Calculated properties

Formula	System	Method	Remark	O K-edge absorption cross section at the 1st of 3 peaks [Mb]	Absolute height of the 2nd of 3 peaks in the oxygen K-edge absorption spectrum [Mb]	O K-edge XANES intensity at the top of peak 3 of 3 (as a cross section) [Mb]
InGaZnO$_{4}$ (amorphous, low density, 4.75 g/cm³)	O atom (neighbours Zn at 1.87 Å (which has 3 O), Zn at 1.95 Å (4 O), Ga at 2.04 Å (3 O); 2.96 Å from the defect) at an O vacancy (charge 0; the missing O was bonded to 1 In and 2 Ga; nearest metals Ga at 1.5 Å, In at 1.9 Å, Ga at 2.7 Å, Zn at 3.2 Å and Zn at 3.3 Å), 1 eV broadening, energies calibrated against the measured ZnO peak	LAK with a full core hole on r2SCAN geometries	not checked against measurements; a learned potential made the glass	0.90	0.89	0.76